Mn on Sr's site in antiperovskite Sr3SnO (space group Pm-3m) was studied in r²SCAN+rVV10 with HSE06 band edges, where its number of unpaired electrons in the 0 charge state equals 5.
A native O interstitial in scandium indium oxide (Sc4In2O9) (space group P-3c1) was studied in r²SCAN with HSE06 band edges, where its number of unpaired electrons in the +2 charge state equals 2, its number of unpaired electrons in the +1 charge state equals 1, its number of unpaired electrons in the 0 charge state equals 0.00 and its number of unpaired electrons in the -2 charge state equals 0.00.
Be on B's site in Li3BN2 (space group P21/c) was studied in r²SCAN with HSE06 band edges, where its number of unpaired electrons in the 0 charge state equals 1 and its number of unpaired electrons in the -1 charge state equals 0.00.
A La substitutional on Ba in melilite-type Ba2MgGe2O7 was studied in r²SCAN with HSE06 band edges, where its number of unpaired electrons in the +1 charge state equals 0.00, its number of unpaired electrons in the 0 charge state equals 1 and its number of unpaired electrons in the -1 charge state equals 0.00.
An O vacancy defect in yttrium scandium oxide (YScO3) (space group P63cm) (crystallographic site 6c, frac. coords. [0.36, 0, 0.44]) was studied in r²SCAN with HSE06 band edges (remark: further charges may be stable), where its number of unpaired electrons in the +2 charge state equals 0.00, its number of unpaired electrons in the +1 charge state equals 1 and its number of unpaired electrons in the 0 charge state equals 0.00.
Al vacancy in delafossite CuAlO2 (space group R-3m) was studied in r²SCAN with HSE06 band edges (remark: further charges may be stable), where its number of unpaired electrons in the -1 charge state equals 2, its number of unpaired electrons in the -2 charge state equals 1 and its number of unpaired electrons in the -3 charge state equals 0.00.
A N substitutional on S in defect chalcopyrite ZnGa2S4 (space group I-4) was studied in r²SCAN with HSE06 band edges, where its number of unpaired electrons in the +2 charge state equals 1, its number of unpaired electrons in the +1 charge state equals 0.00, its number of unpaired electrons in the 0 charge state equals 1 and its number of unpaired electrons in the -1 charge state equals 0.00.
Within r²SCAN+rVV10 with HSE06 band edges, a Tl vacancy defect in C6H3Cl2OTl (space group P21/c) (remark: further charges may be stable) is found to have a number of unpaired electrons in the 0 charge state of 1 and a number of unpaired electrons in the -1 charge state of 0.00.
Within r²SCAN+rVV10 with HSE06 band edges, an Al substitutional on Si in SiSeS (space group C2/m) (remark: further charges may be stable) is found to have a number of unpaired electrons in the 0 charge state of 1 and a number of unpaired electrons in the -1 charge state of 0.00.
A Na vacancy defect in elpasolite Cs2NaErCl6 was studied in r²SCAN+rVV10 with HSE06 band edges (remark: further charges may be stable), where its number of unpaired electrons in the +1 charge state equals 0.00, its number of unpaired electrons in the 0 charge state equals 1 and its number of unpaired electrons in the -1 charge state equals 0.00.
Within r²SCAN with HSE06 band edges, N on O's site in Tl2(IO3)3 (space group P-1) (site 2i at 0.47 0.62 0.81) (remark: further charges may be stable) is found to have a number of unpaired electrons in the +3 charge state of 0.00, a number of unpaired electrons in the +2 charge state of 1 and a number of unpaired electrons in the -1 charge state of 0.00.
Within r²SCAN with HSE06 band edges, a F substitutional on O in monoclinic AlNbO4 (Wyckoff 4i, at 0.14 0 0.03 in direct coordinates) is found to have a number of unpaired electrons in the +1 charge state of 0.00 and a number of unpaired electrons in the 0 charge state of 1.
Sb on B's site in h-BN (space group P63/mmc) was studied in r²SCAN+rVV10 with HSE06 band edges, where its number of unpaired electrons in the +2 charge state equals 0.00, its number of unpaired electrons in the +1 charge state equals 1, its number of unpaired electrons in the 0 charge state equals 0.00 and its number of unpaired electrons in the -2 charge state equals 0.00.
A W substitutional on Ta in M'-YTaO4 was studied in r²SCAN with HSE06 band edges, where its number of unpaired electrons in the +1 charge state equals 0.00, its number of unpaired electrons in the 0 charge state equals 1, its number of unpaired electrons in the -1 charge state equals 2 and its number of unpaired electrons in the -3 charge state equals 0.00.
Y vacancy in Y3ScO6 (space group Ia-3) was studied in r²SCAN with HSE06 band edges, where its number of unpaired electrons in the -2 charge state equals 1 and its number of unpaired electrons in the -3 charge state equals 0.00.
Al on S's site in SrAl2S4 (space group Fddd) (site 32h at 0.0 0.25 0.67) was studied in r²SCAN with HSE06 band edges (remark: further charges may be stable), where its number of unpaired electrons in the +3 charge state equals 0.00, its number of unpaired electrons in the +1 charge state equals 0.00, its number of unpaired electrons in the 0 charge state equals 1, its number of unpaired electrons in the -2 charge state equals 1 and its number of unpaired electrons in the -3 charge state equals 0.00.
Within r²SCAN with HSE06 band edges, a B vacancy defect in Tb3WO6(BO3) (space group P63) (remark: further charges may be stable) is found to have a number of unpaired electrons in the +3 charge state of 2, a number of unpaired electrons in the +2 charge state of 1, a number of unpaired electrons in the +1 charge state of 0.00, a number of unpaired electrons in the -1 charge state of 0.00 and a number of unpaired electrons in the -3 charge state of 0.00.
Within r²SCAN with HSE06 band edges, an O vacancy defect in silver cadmium oxide (Ag2CdO4) (space group I41/a) is found to have a number of unpaired electrons in the +2 charge state of 0.00, a number of unpaired electrons in the +1 charge state of 1, a number of unpaired electrons in the 0 charge state of 0.00 and a number of unpaired electrons in the -1 charge state of 1.
Within r²SCAN with HSE06 band edges, Ga on Ti's site in TiO2-II (space group Pbcn) is found to have a number of unpaired electrons in the +1 charge state of 0.00, a number of unpaired electrons in the 0 charge state of 1 and a number of unpaired electrons in the -1 charge state of 0.00.
Ti on V's site in beta-AgVO3 (space group Cm) (site 2a at 0.42 0 0.64) was studied in r²SCAN with HSE06 band edges, where its number of unpaired electrons in the 0 charge state equals 1 and its number of unpaired electrons in the -1 charge state equals 0.00.
A F substitutional on O in tetragonal zircon BiVO4 was studied in r²SCAN with HSE06 band edges (remark: further charges may be stable), where its number of unpaired electrons in the +1 charge state equals 0.00 and its number of unpaired electrons in the 0 charge state equals 1.
A Mg substitutional on La in orthorhombic LaInO3 was studied in r²SCAN with HSE06 band edges, where its number of unpaired electrons in the +1 charge state equals 0.00, its number of unpaired electrons in the 0 charge state equals 1 and its number of unpaired electrons in the -1 charge state equals 0.00.
Within r²SCAN with HSE06 band edges, Eu on Ca's site in Ca2CuZn2P3 (space group P63/mmc) is found to have a number of unpaired electrons in the 0 charge state of 7.
Within r²SCAN+rVV10 with HSE06 band edges, a Li substitutional on Mg in CaAl2Si2-type BaMg2As2 (space group P-3m1) (remark: further charges may be stable) is found to have a number of unpaired electrons in the 0 charge state of 1 and a number of unpaired electrons in the -1 charge state of 0.00.
Within r²SCAN with HSE06 band edges, a Nb substitutional on Zr in Zr3SiO8 (space group I-42m) (Wyckoff position 4d (0, 0.5, 0.25)) is found to have a number of unpaired electrons in the +1 charge state of 0.00, a number of unpaired electrons in the 0 charge state of 1 and a number of unpaired electrons in the -1 charge state of 2.
Within r²SCAN with HSE06 band edges, a Be substitutional on Al in aluminum nitride (AlN) (space group Fm-3m) (remark: further charges may be stable) is found to have a number of unpaired electrons in the 0 charge state of 1 and a number of unpaired electrons in the -1 charge state of 0.00.
Within r²SCAN with HSE06 band edges, a Nb vacancy defect in niobium iridium gallium antimonide (Nb2Ir2GaSb) (space group I-42d) is found to have a number of unpaired electrons in the +1 charge state of 0.00 and a number of unpaired electrons in the 0 charge state of 1.
Within r²SCAN with HSE06 band edges, a Cs vacancy defect in cesium lithium titanium oxide (Cs3LiTi7O16) (space group P1) (1a site at (0, 0, 0)) (remark: further charges may be stable) is found to have a number of unpaired electrons in the +2 charge state of 1 and a number of unpaired electrons in the -1 charge state of 0.00.
Within r²SCAN with HSE06 band edges, a Cr substitutional on La in A-type La2O3 is found to have a number of unpaired electrons in the +3 charge state of 0.00, a number of unpaired electrons in the +2 charge state of 1, a number of unpaired electrons in the +1 charge state of 2, a number of unpaired electrons in the 0 charge state of 3, a number of unpaired electrons in the -1 charge state of 4 and a number of unpaired electrons in the -2 charge state of 5.
Within r²SCAN+rVV10 with HSE06 band edges, a Mn substitutional on Sc in ScSb3Te6 (space group R-3m) (remark: further charges may be stable) is found to have a number of unpaired electrons in the -1 charge state of 5.
An Y vacancy defect in Y3CuSiS7 (space group P63) was studied in r²SCAN with HSE06 band edges (remark: further charges may be stable), where its number of unpaired electrons in the +3 charge state equals 0.00, its number of unpaired electrons in the +1 charge state equals 0.00, its number of unpaired electrons in the -2 charge state equals 1 and its number of unpaired electrons in the -3 charge state equals 0.00.
Within r²SCAN+rVV10 with HSE06 band edges, F on Se's site in YSbSe3 (space group P21/m) (site 2e at 0.1 0.25 0.66) is found to have a number of unpaired electrons in the +1 charge state of 0.00, a number of unpaired electrons in the 0 charge state of 1 and a number of unpaired electrons in the -1 charge state of 0.00.